crystal; symmetry; system; lab value; theory; remark; formation energy per atom [eV atom⁻¹]
tetragonal SrGeN; P4/nmm; -; -; r²SCAN; -; -0.68
cubic Mg3ZnS4; P-43m; -; -; vdW-DF2; -; -1.57
orthorhombic Hf2TeSe; Pmc21; -; -; MACE-MPA-0 (machine-learned potential); doubtful: it relaxed to a cell whose proportions differ from the given one's by over 8%; -0.81
cubic perovskite BaNbO3; Pm-3m; -; -; SCAN+rVV10; -; -3.24
MnFePt2Ni4; P-4m2; 1 + 1 superlattice; -; GGA-PBEsol; -; -0.15
trigonal TiNbC; P3m1; periodic 3/3 multilayer; -; HSE; -; -0.69
tetragonal aluminium arsenide; P42/mnm; -; AlAs (F-43m): formation enthalpy = -27.8 kcal/mol (298 K); PBEsol+D3(BJ); -; -0.28
orthorhombic HfZrGa2Sn4; Cmme; periodic 2/2 multilayer; -; PET-OMAD-S (machine-learned potential); -; -0.27
CoNi4Ir7; Cmmm; -; -; r²SCAN; -; 0.07
monoclinic NbMoAs2; C2; periodic 3/3 multilayer; -; PET-MAD-S 1.6 (machine-learned potential); -; -0.51
tetragonal MnCo3Ga4; P4/mmm; -; -; GGA-PBEsol; -; -0.29
monoclinic Ca2MoSeO8; P2/c; periodic 2/2 multilayer; -; r²SCAN; -; -2.32